Task: estimate the rev-vdW-DF2 result for monoclinic Nb6SnWS16 (space group No. 6).
Answer: mean distance from W to its 6 nearest neighbours 2.419 Å and mean distance from Sn to its 6 nearest neighbours 2.599 Å

Task: estimate the r2SCAN+D3(BJ) result for monoclinic W3VSe5Te3 (space group No. 6).
Answer: mean distance from W to its 6 nearest neighbours 2.604 Å